DFT results

LDA predicts that orthorhombic Si2Ge3C (Imm2, no. 44) (+2.25% shear deformation between [010] and [100]) has a lowest optical phonon at the zone centre (negative if imaginary) of 98.37 cm⁻¹.
r2SCAN predicts that hexagonal LaInO3 (P63/mmc, no. 194) (uniaxial [11-20] strain of -2%) has a lowest optical phonon at the zone centre (negative if imaginary) of 69.32 cm⁻¹, a mean electronic relative permittivity of 4.175 and a long-wavelength refractive index (mean over directions) of 2.043.
SOGGA11 predicts that Ti3VIn2 (P4/mmm) (at 10 GPa) has a lowest optical phonon at the zone centre (negative if imaginary) of 94.09 cm⁻¹.
PBEsol gives HfS2 (C2/m) a lowest optical phonon at the zone centre (negative if imaginary) of 56.29 cm⁻¹, a mean lattice thermal conductivity at 300 K of 3.981 W/(m K) and a mean lattice thermal conductivity at 300 K with a single isotope of each element of 3.997 W/(m K).
PBEsol predicts that In3AlP3As (R3m) has a lowest optical phonon at the zone centre (negative if imaginary) of 58.55 cm⁻¹.
r2SCAN predicts that monoclinic Ge4Si3C (Pm, no. 6) (-1.2% (100) biaxial strain) has a lowest optical phonon at the zone centre (negative if imaginary) of 61.77 cm⁻¹.
rVV10 gives SnPtS2TeSe (C2/m) (+2.4% uniaxial strain along [010], other dimensions held) a lowest optical phonon at the zone centre (negative if imaginary) of 60.47 cm⁻¹.
PBEsol predicts that tetragonal Nb7Au (P4/mmm, no. 123) has a lowest optical phonon at the zone centre (negative if imaginary) of 94.75 cm⁻¹.
r2SCAN predicts that Hf3TiIr4 (Imm2) has a lowest optical phonon at the zone centre (negative if imaginary) of 55.63 cm⁻¹.
r2SCAN predicts that orthorhombic Ti3Fe (Immm, no. 71) has a lowest optical phonon at the zone centre (negative if imaginary) of 143.2 cm⁻¹.
HSE06 gives monoclinic ordered Si0.5Sn0.25Ge0.25 (Cc, no. 9) (uniaxial [001] strain of +2%) a lowest optical phonon at the zone centre (negative if imaginary) of 80.93 cm⁻¹.
PBEsol predicts that rhombohedral Mg4SnSe2Te3 (R3m, no. 160) has a lowest optical phonon at the zone centre (negative if imaginary) of 46.69 cm⁻¹.
r2SCAN predicts that cubic Rb2LiGaF6 (Fm-3m, no. 225) has a lowest optical phonon at the zone centre (negative if imaginary) of 111.2 cm⁻¹, a mean electronic relative permittivity of 2.186, a long-wavelength refractive index (mean over directions) of 1.478 and a birefringence (extraordinary less ordinary index) of 0.000.
HSE06 gives tetragonal Cd3SnSe4 (I-42m, no. 121) (uniaxial [100] strain of +1%) a lowest optical phonon at the zone centre (negative if imaginary) of 38.55 cm⁻¹.
r2SCAN gives Y2Se3 (R-3c) a lowest optical phonon at the zone centre (negative if imaginary) of 64.81 cm⁻¹, a mean lattice thermal conductivity at 300 K of 3.805 W/(m K), a lattice thermal conductivity across the c axis at 300 K of 3.275 W/(m K), a lattice thermal conductivity along the c axis at 300 K of 4.864 W/(m K) and a mean lattice thermal conductivity at 300 K with a single isotope of each element of 3.851 W/(m K).
HSE06 predicts that orthorhombic Cs2GeP2 (Ibam, no. 72) has a lowest optical phonon at the zone centre (negative if imaginary) of 35.96 cm⁻¹.
PBEsol predicts that tetragonal BaPtZnAl2 (I4mm, no. 107) has a lowest optical phonon at the zone centre (negative if imaginary) of 80.93 cm⁻¹, a resistivity from phonons at 300 K (in the basal plane) of 29.96 μΩ cm, a resistivity from phonons at 300 K (along c) of 56.91 μΩ cm, an electron-phonon coupling constant λ of 0.763 and an electrons' mean free path at 300 K of 3.866 nm.
PET-OMat-S (machine-learned potential) predicts that rhombohedral Ga6AlP5As2 (R3m, no. 160) has a lowest optical phonon at the zone centre (negative if imaginary) of 40.55 cm⁻¹, a mean lattice thermal conductivity at 300 K of 30.79 W/(m K), a lattice thermal conductivity across the c axis at 300 K of 34.93 W/(m K), a lattice thermal conductivity along the c axis at 300 K of 22.52 W/(m K) and a mean lattice thermal conductivity at 300 K with a single isotope of each element of 31.66 W/(m K).
MACE-MPA-0 (machine-learned potential) gives Sr2RuAlO6 (Fm-3m) (remark: not the ground state) a lowest optical phonon at the zone centre (negative if imaginary) of -32.68 cm⁻¹.
r2SCAN predicts that tetragonal AlBAs2 (P-4m2, no. 115) has a lowest optical phonon at the zone centre (negative if imaginary) of 132.5 cm⁻¹, a mean lattice thermal conductivity at 300 K of 85.98 W/(m K), a lattice thermal conductivity across the c axis at 300 K of 90.41 W/(m K), a lattice thermal conductivity along the c axis at 300 K of 77.14 W/(m K) and a mean lattice thermal conductivity at 300 K with a single isotope of each element of 87.17 W/(m K).
PBEsol gives tetragonal Mg5ZnO6 (P4/mmm, no. 123) (+3% (001) biaxial strain) a lowest optical phonon at the zone centre (negative if imaginary) of 114.9 cm⁻¹, a mean lattice thermal conductivity at 300 K of 12.33 W/(m K), a lattice thermal conductivity across the c axis at 300 K of 13.71 W/(m K), a lattice thermal conductivity along the c axis at 300 K of 9.585 W/(m K) and a mean lattice thermal conductivity at 300 K with a single isotope of each element of 12.62 W/(m K).
PBEsol gives tetragonal HfZrMoRh (P4mm, no. 99) a lowest optical phonon at the zone centre (negative if imaginary) of 96.92 cm⁻¹, a resistivity from phonons at 300 K (in the basal plane) of 24.26 μΩ cm, a resistivity from phonons at 300 K (along c) of 27.83 μΩ cm, an electron-phonon coupling constant λ of 0.506 and an electrons' mean free path at 300 K of 5.236 nm.
PBEsol gives hexagonal NaCuGa2O4 (P-6m2, no. 187) a lowest optical phonon at the zone centre (negative if imaginary) of -133.8 cm⁻¹.
MACE-MPA-0+D3(BJ) (machine-learned potential) predicts that ilmenite-type MgGeO3 (R-3) (+3% biaxial strain in the (10-10) plane) has a lowest optical phonon at the zone centre (negative if imaginary) of 176.0 cm⁻¹.